First-principles data

compound, symmetry, case, observed, functional, remark, result
SrAuSbSe3, "P21/m, #11", "(010)-oriented surface, film 8.0 angstroms in thickness", -, DFT (PBEsol), -, ionization potential 4.99 eV
Sc2In3GaN6, Pm, "neutral N vacancy (next to 5 In and 1 Sc), 24-atom cell, from the pure elements", -, PET-OMat-S (machine-learned potential), -, formation energy 1.27 eV
Ni5Ge, "Cmmm, #65", "(010)-oriented surface, film 20.7 angstroms in thickness", -, HISS, -, calculated band gap 0.00 eV
Mg8Au3Bi2, Cmmm, -, -, hybrid DFT (HSE06), -, density of states within about 0.4 eV of the Fermi level 0.220 states/eV per atom
Rb2KCu3AsP, "R3m, #160", -, -, hybrid DFT (HSE06), -, volume 26.6 Å³/atom
tetragonal calcium dichloride, -, -, "CaCl2 (Pnnm): band gap = 10.5 eV (single crystal, XPS and quantum yield)", vdW-DF, -, calculated band gap 5.31 eV
ScPd4Ga2Al, R-3m, "(10-10) surface, 6.3 Å film", -, DFT (r2SCAN), -, surface energy 1.43 J/m2
Mg6ZnInGa, "P-62c, #190", -, -, DFT (r2SCAN), -, volume 20.4 Å³/atom
CsRbCdNiF6, "F-43m, #216", -, -, MACE-MPA-0 (machine-learned potential), not the ground state, shear modulus (Hill average) 30.98 GPa; Young's modulus (Hill average) 78.07 GPa; highest zone-centre vibration of the computed cell 435.0 cm⁻¹; energy of mixing from Rb2CdNiF6 and Cs2CdNiF6 in the Fm-3m structure 1.891 meV/atom; Poisson's ratio (Hill average) 0.260; longitudinal speed of sound in a polycrystal 4.368 km/s
Sr2Ca4La, "P3m1, #156", "(11-20)-oriented surface, film 9.7 angstroms in thickness", -, HISS, -, density of states within about 0.2 eV of the Fermi level 1.100 states/eV per atom
La2YRh4Sb3, "P-4m2, #115", "neutral missing Rh atom (VRh) (site 2 of 3), 30-atom supercell, elemental reference states", -, hybrid DFT (HSE06), doubtful: it includes the strain energy of another functional's geometry, formation energy 1.37 eV
Zr2InN, P63/mmc, -, -, DFT (PBEsol), -, density of states within about 0.4 eV of the Fermi level 0.406 states/eV per atom
Cs2NpBr6, "Fm-3m, #225", -, -, r2SCANh, -, largest spin moment on one atom 3.257 μB
Cs2AgPbCl6, "Fm-3m, #225", -, -, rev-vdW-DF2, -, density of states within about 0.4 eV of the Fermi level 0.154 states/eV per atom
Ti4CoIr3Ge4, "Pm, #6", -, -, MS0, doubtful: it includes the strain energy of another functional's geometry, formation energy -0.78 eV/atom
HfTi4N5, "Immm, #71", "(010)-oriented surface, film 6.4 angstroms in thickness", -, DFT (PBEsol), -, surface energy 1.51 J/m2
BaSrCuSi2O7, "P21, #4", -, -, DFT (LDA), doubtful: it includes the strain energy of another functional's geometry, formation energy -2.90 eV/atom
La2CuZn4Ga3, "C222, #21", "Li-for-Zn substitution (LiZn) (site 3 of 3), on 1 of 12 sublattice sites", -, PET-OMat-S (machine-learned potential), -, substitution energy 0.50 eV
Cs3PtH5, "P4/mbm, #127", "K-for-Cs substitution (KCs) (14-fold site), on 1 of 12 sublattice sites", -, rSCAN, doubtful: it includes the strain energy of another functional's geometry, substitution energy 0.28 eV
La2Cu2O5, "P42/m, #84", "Hf-for-La substitution (HfLa), on 1 of 8 sublattice sites", -, WC, -, density of states within about 0.4 eV of the Fermi level 0.361 states/eV per atom
Mn2Cr3FeO8, "R-3m, #166", "neutral missing Mn atom (VMn), supercell of 28 atoms", -, DFT (r2SCAN), -, mean outward shift of the defect site's first shell of neighbours 0.088 Å; largest shift of a host atom 0.115 Å
RhPdAs, "P4/nmm, #129", "(100)-oriented surface, film 7.7 angstroms in thickness", -, r2SCAN+D3(BJ)-ATM, -, density of states within about 0.2 eV of the Fermi level 0.492 states/eV per atom
HoRh2B2C, "I4/mmm, #139", "(100)-oriented surface, film 3.7 angstroms in thickness", -, PBEsol+SOC, not the ground state, magnetic moment 0.61 μB/atom
CaMgTe2O8, P-3m1, -, -, DFT (PBEsol), -, calculated band gap 1.94 eV